At the r2SCAN+U level, Ni3LiO4 [C2/m] shows a formation energy from the elements of -1.37 eV per atom.